Calculations on the S-S pair (S_C–S_C) in 4H-SiC (4H polytype, charge +1, spin 1/2, on the hexagonal site of C and the quasi-cubic site of C, about Cs symmetry, nucleus: Si with 3 C at 1.84 to 1.86 Å and 1 S at 2.29 Å, with the most spin) with PBEsol on HSE06 geometries yield a net spin on the atom (in its Voronoi cell) of 0.190 electrons.
Calculations on Cl diffusion in bulk Ru with RPBE (remark: the same calculation in r2SCAN missed its lab check) yield an energy of the substitutional Cl above the most stable state of Cl there of 0.00 eV, an energy of the pair of substitutional Cl and a vacancy on Ru sites above the most stable state of Cl there of 1.21 eV and an energy of the Cl interstitial or interstitialcy above the most stable state of Cl there of 3.00 eV.
With LDA on r2SCAN+rVV10 geometries, we obtain for an unsupported (110) nanosheet comprising 6 cationic layers of t-ZrO₂ (P42/nmc) (3.6 × 3.6 × 5.2 Å cell setting, surface peroxide formed by adding 2 O per face per 26 Å² cell) (remark: not checked against measurements; it may have no barrier to the lower form; only metastable) a surface energy (mean of both faces, relative to the crystal and free O2 at 0 K) of 1.5 J/m², an energy relative to the bulk monoclinic (P21/c) phase and free O2 at 0 K of 473.0 meV per cation and a magnitude of the difference between its faces' vacuum levels of 0.01 eV.
With RPBE//rev-vdW-DF2, we obtain for the reaction ScCp3* → Sc(cyclo[CCHCHCHCH])Cp2* + H* on Al/Sc-terminated Al3Sc(111) precovered with 3.4 C2H5 per nm² (surface cell area 2.03 nm²) (remark: the layer rearranges into a higher form than its reference, and a lower one may exist; the surface itself rearranges; the reactant is unbound in this method, so this means little) an activation barrier from the adsorbed reactant of 1.32 eV.
With LAK on r2SCAN geometries, we obtain for an O atom (bonded to 3 Ga; 2.86 Å from the defect) (the lower in coupling of 2 such) at interstitial H (charge +1; as a hydroxyl; nearest metals Ga at 2.3 Å, Ga at 2.4 Å, Ga at 2.4 Å, Ga at 2.5 Å and Ga at 2.9 Å) in Ga₂O₃ in the amorphous phase (remark: such values missed their lab check; a learned potential made the glass) a quadrupole coupling C_Q of ¹⁷O of 4.84 MHz.
Calculations on Sn(N(CH₃)₂)4 + SiH₄ → Sn(N(CH₃)₂)3(SiH₃) + HN(CH₃)₂ (silylation, gas phase) with PW6B95-D3(BJ)//ωB97X-D3(BJ) (remark: not checked against measurements) yield a reaction enthalpy at 298 K of -24.1 kJ/mol.
With ωB97M-V//ωB97X-D3(BJ), we obtain for the gas-phase reaction between MoO₂Cl₂ and N₂H₄ yielding the addition product MoO(NH₂NH)(OH)Cl₂ (remark: not checked against measurements) a reaction enthalpy at 298 K of -45.0 kJ/mol, a Gibbs energy of reaction at 100 °C and 1 bar of 21.3 kJ/mol, a Gibbs energy of reaction at 200 °C and 1 bar of 38.9 kJ/mol, a Gibbs energy of reaction at 300 °C and 1 bar of 56.2 kJ/mol and a Gibbs energy of reaction at 400 °C and 1 bar of 73.2 kJ/mol.
Calculations on the reaction Zr* + 4 F* + Htfac(g) → ZrF3(tfac)(g) + HF(g) (tfac = trifluoroacetylacetonate) at the added Zr atom (originally bonded to 6 F) on β-ZrF₄(100) decorated with a single ZrF₄ unit (1.54 nm² surface cell) with rev-vdW-DF2//r2SCAN+rVV10 (remark: r2SCAN+rVV10 missed its lab check on which materials etch) yield an overall reaction energy per atom removed of 1.33 eV.
With LAK on r2SCAN geometries, we obtain for a Zn atom (bonded to 4 O; 3.95 Å from the defect) at two interstitial H from a split H2 (charge 0; as one H on metal and a hydroxyl; the metals nearest to either H are Zn at 1.7 Å, Zn at 1.7 Å, Zn at 2.3 Å, Zn at 2.4 Å and Zn at 2.6 Å) in amorphous oxide of In and Zn in the atomic ratio 1:5 (remark: such values missed their lab check; a learned potential made the glass) a quadrupole coupling C_Q of ⁶⁷Zn of -25.9 MHz.
With PW6B95-D3(BJ)//ωB97X-D3(BJ), we obtain for the entrance-channel complex of the gas-phase HfHF₃ + BH₃ → HfH₂F₂ + BH₂F exchange reaction (multiplicity: singlet) (remark: not checked against measurements) an enthalpy at 298 K relative to the separated reactants of -207.2 kJ/mol.
Calculations on gaseous Si(OH)(OEt)3 (name: triethoxy(hydroxy)silane) with G0W0@ωB97X-D3(BJ)//ωB97X-D3(BJ) yield a binding energy of occupied level 1 (counted from the highest, with levels of like energy grouped) of 10.5 eV, a binding energy of occupied level 2 (counted from the highest, with levels of like energy grouped) of 10.8 eV, a binding energy of occupied level 3 (counted from the highest, with levels of like energy grouped) of 11.1 eV, a binding energy of occupied level 4 (counted from the highest, with levels of like energy grouped) of 11.5 eV, a binding energy of occupied level 5 (counted from the highest, with levels of like energy grouped) of 11.8 eV and a binding energy of occupied level 6 (counted from the highest, with levels of like energy grouped) of 12.5 eV.
Calculations on the band of the symmetric Rh-O stretch of OH bonded to three Rh (one mode per cell) at the reacting site after the step H2O → OH* + H* (H2O dissociates at a bond to H) on Rh(111) (clean) (cell area 1.0 nm²) with PBEsol (remark: such values missed their lab check in r2SCAN+rVV10; the product may have lower forms) yield a harmonic wavenumber of 426 cm-1.
With r2SCAN+rVV10, we obtain for the band of the C-H stretch of CH3 bonded to Mo and Si (the 3rd highest in wavenumber of 3 such; one mode per cell) at the reacting site after the step SiHMe3 → SiMe3* + H* on bare Mo(110) (1.1 nm² cell) (remark: not checked against measurements; the product may have lower forms) an infrared intensity (per cell, field normal to the surface) of 0.6 km/mol.
With DD-PBE0, we obtain for interstitial Cl in a-InGaZnO₄ at a reduced density of 4.75 g/cm³ (site where it relaxes to chloride at q = -1, with Cl–Zn bonds of 2.31 and 2.41 Å, Fermi level at the CBM, referenced to ½Cl₂) (remark: a learned potential made the glass; not checked against measurements; one site in one model) a formation energy (charge -1) of -2.78 eV.
Calculations on the Zr-C pair (Zr_Hf–C_O) in monoclinic HfO₂ (space group P2₁/c, no. 14) (charge +1, spin 1/2, on the O site with 3 Hf at a mean 2.08 Å, about C1 symmetry, nucleus: O with 1 C at 1.45 Å, 2 Hf at 2.21 Å and 1 Zr at 2.22 Å, 1.45 Å from the atom with the most spin) with r2SCAN on HSE06 geometries yield a quadrupole coupling eQVzz/h of ¹⁷O of -7.29 MHz and a net spin on the atom (in its Voronoi cell) of 0.076 electrons.
Calculations on Si on Hf's site near the interface of monoclinic HfO2(001) on amorphous SiO2 (m-HfO₂, 0.4 Å from interface 2, 7×O coordination) with HISS (remark: one site in one model; includes a wider rearrangement of the stack; not converged with the cell's size; the same calculation in HSE06 missed its lab check) yield a transition level above valence band of monoclinic HfO2 (0/-2) of 6.01 eV.